Simulation summary

ZrSi2 in Cmcm (-1.5% uniaxial strain along [100]) was studied in GGA-PBEsol, where its density of states within about 0.2 eV of the Fermi level equals 0.219 states/eV per atom, its energy relative to the unstrained cell equals 2.358 meV/atom and its uniaxial stress, positive in tension equals -3.092 GPa.

Al5Ge in Cmmm was studied in HSE, where its density of states within about 0.2 eV of the Fermi level equals 0.348 states/eV per atom.

ordered Mg0.5Zn0.5Lu in Fm-3m was studied in LDA (VWN)+SOC, where its density of states within about 0.2 eV of the Fermi level equals 0.934 states/eV per atom and its mean Fermi velocity equals 2.863 10⁵ m/s.

MgScCuZn in F-43m was studied in rev-vdW-DF2, where its density of states within about 0.2 eV of the Fermi level equals 0.537 states/eV per atom and its mean Fermi velocity equals 5.283 10⁵ m/s.

Within LDA, BaCaCu2Ga2 in P-3m1 is found to have a density of states within about 0.2 eV of the Fermi level of 0.818 states/eV per atom.

V2NSb in P6_3/mmc (on the lattice of V2NAs) was studied in TPSS, where its density of states within about 0.2 eV of the Fermi level equals 0.998 states/eV per atom.

SrCr2C2 in I4/mmm (-1% biaxial strain in the (001) plane) was studied in r²SCAN+rVV10, where its density of states within about 0.2 eV of the Fermi level equals 0.584 states/eV per atom, its spin polarisation near the Fermi level equals 37.65 % and its largest spin moment on one atom equals 1.672 μB.

Within WC, Rh3Al5 in P-6m2 (remark: doubtful) is found to have a density of states within about 0.2 eV of the Fermi level of 0.531 states/eV per atom.

HfTeSe in C2/m was studied in LDA, where its density of states within about 0.2 eV of the Fermi level equals 0.134 states/eV per atom.

Within r²SCAN, In5N2P2As in R3m is found to have a density of states within about 0.2 eV of the Fermi level of 0.071 states/eV per atom.

Within SOGGA, AgPt in P4/nmm is found to have a density of states within about 0.2 eV of the Fermi level of 0.876 states/eV per atom, a mean Fermi velocity of 4.061 10⁵ m/s, a Drude plasma energy (mean over directions) of 6.109 eV, a Drude plasma energy (in the basal plane) of 6.822 eV, a Drude plasma energy (along c) of 4.347 eV and a resistivity times mean free path, ρλ (mean over directions) of 8.038 10⁻¹⁶ Ω m².

Hf2Ti2C3 in I4/mmm was studied in GGA-PBEsol, where its density of states within about 0.2 eV of the Fermi level equals 0.437 states/eV per atom, its shear modulus (Hill average) equals 137.7 GPa, its Young's modulus (Hill average) equals 338.0 GPa, its elastic constant C11 equals 455.3 GPa, its elastic constant C12 equals 87.09 GPa and its elastic constant C13 equals 100.5 GPa.

AgCu in P6_3/mmc (on the lattice of SnCu) was studied in vdW-DF3-opt2, where its density of states within about 0.2 eV of the Fermi level equals 0.301 states/eV per atom and its mean Fermi velocity equals 7.974 10⁵ m/s.

Within revTPSS, V2CGe in P6_3/mmc (at 3 GPa) is found to have a density of states within about 0.2 eV of the Fermi level of 0.624 states/eV per atom.

Within GGA-PBEsol, YZn2Al2 in I4/mmm is found to have a density of states within about 0.2 eV of the Fermi level of 0.263 states/eV per atom, a shear modulus (Hill average) of 55.71 GPa, a Young's modulus (Hill average) of 138.3 GPa, an elastic constant C11 of 149.8 GPa, an elastic constant C12 of 46.72 GPa and an elastic constant C13 of 67.08 GPa.

Within BLYP, TaRhNi4 in F-43m is found to have a density of states within about 0.2 eV of the Fermi level of 1.223 states/eV per atom.